Simulation summary

Ti_3 cluster on W(110) with a 1/2 ML (2×1) O overlayer in threefold hollows, minimum-energy geometry found, adsorbate–surface reaction allowed; r²SCAN+rVV10 (remark: may include a change of the surface itself; it reacts with the surface, and a lower structure may well be missing); shortest Ti-Ti distance in the cluster 2.81 Å; closest contact with a surface O atom 1.82 Å; overall charge state of the cluster from Bader charge analysis 5.04 e; μ_spin(cluster), Hirshfeld 0.0 μ_B; E_adh, frozen free-cluster reference (positive = bound) 14.97 eV
titanium cluster (n = 5) on a monolayer MoTe2 support, lowest-energy structure lying parallel to the surface; r²SCAN+rVV10 (remark: the flat form isn't level); shortest Ti-Ti distance in the cluster 2.36 Å; closest contact with a surface Te atom 2.66 Å; overall charge state of the cluster from Bader charge analysis 2.53 e; μ_spin(cluster), Hirshfeld 4.7 μ_B; E_adh, frozen free-cluster reference (positive = bound) 5.92 eV